Simulation summary

formula & symmetry & system & functional & remark & Q$_{2V}$,eff (∥ c, 300 °C), E$_{f}$,2V + E$_{m}$,2V [eV] \\
\hline
orthorhombic Al$_{6}$Re & Cmcm & Al-rich by 0.2 at.% & PBEsol + dilute-defect thermodynamics & the same calculation in r2SCAN missed its lab check on diffusion in compounds; a lower path may exist; may depend on the cell's size & 3.82 \\